Simulation summary

PBEsol predicts that Ti3GeO8 (P2) has a conduction-band effective mass of 1.52 m_0.